First-principles data

- SiGe (R3̄m, no. 166): GFN1-xTB (tight binding) average volume per atom 23.2 Å3/atom
- In₂Cu₃Li (P6̄m2, no. 187): PBE average volume per atom 18.8 Å3/atom
- GaZnScO₄ (R3m, no. 160): PBEsol average volume per atom 11.6 Å3/atom
- AlGaN₂ (Pmn2₁, no. 31): TPSS average volume per atom 11.1 Å3/atom
- Cu₂Ag₂PF (P4mm, no. 99), 5 GPa: LDA average volume per atom 13.1 Å3/atom
- ZrSi₂O₆ (C222, no. 21): PW91 average volume per atom 17.5 Å3/atom
- TiTaNbMo3 (Cmm2): PET-OMat-S (machine-learned potential) average volume per atom 16.6 Å3/atom
- Sr2GaAl2Ge (Pmm2), +0.75% biaxial strain in the (100) plane: PET-OMat-S (machine-learned potential) average volume per atom 26.8 Å3/atom